Compound; Functional; Remark; Hole barrier from MgGeP2 into MgSiAs2 [eV]; Electron barrier from MgSiAs2 into MgGeP2 [eV]
I-42d MgGeP2(100) on I-42d MgSiAs2(100), fit 2; r2SCAN+rVV10; not checked against measurements; -0.22; 0.02